orthorhombic SiTe (Cmc21), two-dimensional crystal, 2-layer slab / rVV10 / ionization energy: 4.56 eV
orthorhombic Ag2BaSiSe2Te2 (Fmm2), (110) slab, 3.6 Å slab / rMS-RPBEl / ionization energy: 5.20 eV